First-principles data

Mn3Co (space group P4/mmm), Ni substituting for Co, 1 in 8 | DFT (r2SCAN) (remark: doubtful) | electronic DOS in a window of about ±0.4 eV centered on the Fermi energy 0.480 states/eV per atom | spin polarization near the Fermi level 6.27 % | total magnetization of the cell 40.34 Bohr magnetons | maximum site-projected spin moment 3.670 Bohr magnetons
(0001) Sc4Rh2Ga surface (space group R-3m, no. 166), 21.8 Å thick layer | HISS | theoretical energy band gap 0.0 eV
Nb2CSTe (space group P3m1), Bi substituting for Te, 1 in 7 | rev-vdW-DF2 | theoretical occupied-unoccupied gap 0.000 eV
ScHfZr2N (space group P2/m), Bi substituting for Sc, 1 in 6 | MACE-MPA-0 (machine-learned potential) | energy of substitution -0.3 eV
Zr8Pt2In3Ga3 (space group I4/mmm, no. 139) | DFT (r2SCAN) | formation enthalpy -0.6 eV per atom
(100) Li4CuNBr2 surface (space group Immm, no. 71), 9.1 Å thick layer | TM | vacuum work function 3.3 eV
AuBS2 (space group P2_1, no. 4) | DFT (r2SCAN) | average distance from Au to its 5 nearest neighbors 2.465 Å
Ti2V6C4As3P (space group Cm, no. 8) | PET-OMat-S (machine-learned potential) | Hill shear modulus 121.3 GPa | Hill Young's modulus EH 299.7 GPa | frequency of the highest optical mode at Γ in the computed cell 641.3 cm-1 | alloy formation enthalpy from the P3m1 parent compounds TiV3C2P2 and TiV3C2As2 4.303 meV atom⁻¹ | Poisson's ratio (Hill) 0.235 | longitudinal acoustic velocity (polycrystalline average) 7.605 km s⁻¹
(110) ordered PbS0.2Se0.8 surface (space group I4/m, no. 87), 13.6 Å thick layer | rSCAN | ionization potential (IP) 4.9 eV
(001) YZr2N3 surface (space group I4/mmm, no. 139), 7.0 Å thick layer | DFT (r2SCAN) (remark: doubtful) | vacuum work function 2.4 eV
NiSeO4 (space group Cmcm), Te substituting for Se, 1 in 6 | DFT-PBEsol | total magnetization of the cell 12 Bohr magnetons | maximum site-projected spin moment 1.560 Bohr magnetons
CaTi2O4 (space group Cmcm, no. 63) | GFN1-xTB (tight binding) | bulk modulus K 91 GPa
CsLiHgTe2 (space group I-4m2, no. 119), Au_Hg, 1 of 5 replaced | DFT (r2SCAN) | energy of substitution 0.9 eV
Ag3TiF7 (space group R3m, no. 160), H_i×, supercell of 33 atoms | DFT (r2SCAN) | largest atomic shift in the host crystal 0.802 Å
Cd4HgSeTe4 (space group Cm, no. 8), Zn_Cd (site 4 of 4), 1 of 12 replaced | DFT (r2SCAN) | unit cell dimension a 7.901 Å | b-axis length 4.562 Å | lattice parameter c 18.76 Å | ⟨dNN⟩ (dopant site, 4-fold coordination) 2.663 Å | volume change per atom -1.411 %
BaSr2In (space group P4mm) | DFT (LDA) | electronic DOS in a window of about ±0.4 eV centered on the Fermi energy 1.014 states/eV per atom
La3ScO6 (space group R3) | DFT (r2SCAN) | bulk modulus K 119 GPa
(110) PtAg surface (space group P4/nmm, no. 129), 7.9 Å thick layer | hybrid DFT (HSE06) (remark: doubtful: it includes the strain energy of another functional's geometry) | specific surface energy 1.4 J/m2
(010) Ba3MoO6 surface (space group C2/m, no. 12), 12.1 Å thick layer | DFT-PBEsol (remark: doubtful: the cells may differ in a second way, such as a distortion that only some of them made, so their differences needn't come from the stated change) | electron affinity 2.3 eV
KRhF6 (space group R-3m) | DFT (r2SCAN) | formation enthalpy -2.1 eV per atom
(010) Ta2Se3 surface (space group P2_1/m, no. 11), 6.7 Å thick layer | hybrid DFT (HSE06) | electronic DOS in a window of about ±0.2 eV centered on the Fermi energy 0.202 states/eV per atom
(010) Mn2SbVO6 surface (space group P2_1/c, no. 14), 5.4 Å thick layer | hybrid DFT (HSE06) (remark: not the ground state) | theoretical energy band gap 3.3 eV
Sc3FeSi3 (space group C2/m, no. 12), Co_Fe, 1 of 6 replaced | hybrid DFT (HSE06) (remark: doubtful: it includes the strain energy of another functional's geometry) | energy of substitution -1.2 eV
(110) Tl4InBr5 surface (space group I4/m, no. 87), 22.0 Å thick layer | r²SCAN+SOC | theoretical energy band gap 2.1 eV
anatase (titanium(IV) oxide), (110) surface plane, 4.0 Å thick layer | DFT (LDA) | electron affinity 4.4 eV [measured: TiO2 (anatase, I41/amd): electron affinity 4.1 eV (conduction band minimum relative to vacuum)]
Sc6SiTe5 (space group C2/m, no. 12) | DFT-PBEsol | formation enthalpy -1.2 eV per atom
(110) TaNbSn surface (space group I4mm, no. 107), 12.4 Å thick layer | HSEsol | theoretical energy band gap 0.0 eV
LaCrAs2 (space group R-3m) | WC | net magnetization 0.7 μB/atom
Co4NiCu (space group R3, no. 146), Rh_Co (next to 6 Co, 3 Cu and 3 Ni), 1 of 16 replaced | DFT-PBEsol | electronic DOS in a window of about ±0.4 eV centered on the Fermi energy 1.051 states/eV per atom | spin polarization near the Fermi level -61.33 % | total magnetization of the cell 28.04 Bohr magnetons | maximum site-projected spin moment 1.694 Bohr magnetons
YHf3N4 (space group P6_3/mmc, no. 194), v_Hf× (site 2 of 2), 48-atom cell, μi = μi(pure element) | MACE-MPA-0 (machine-learned potential) | defect formation energy 3.1 eV
N2S3Cl2 (chlorothiodithiazyl chloride) (space group P2_1, no. 4), isolated sheet, thickness of 3 layers | r²SCAN+D4 | electron effective mass m* 1.03 m_e
ordered AlP0.4Sb0.6 (space group R3m, no. 160), v_P× (site 2 of 2), 70-atom cell, μi = μi(pure element) | r²SCAN+D3(BJ)-ATM (remark: doubtful) | defect formation energy 4.1 eV